First-principles data

According to r2SCAN, an O atom (bonded to 2 In and 1 Ga; 3.76 Å from the defect) at an O vacancy holding one H (charge -1; as H on metal; the missing O was bonded to 2 In and 1 Zn; nearest metals In at 1.6 Å, In at 1.8 Å, Zn at 2.2 Å, Zn at 2.6 Å and In at 3.4 Å) in low-density amorphous InGaZnO<sub>4</sub> (5.24 g/cm³) (remark: such values missed their lab check; a learned potential made the glass; metals trap two of the electrons, and in HSE06 such forms are almost never as stable as charge +1) has a quadrupole coupling C_Q of ¹⁷O of 6.53 MHz and a field-gradient asymmetry η of 0.36.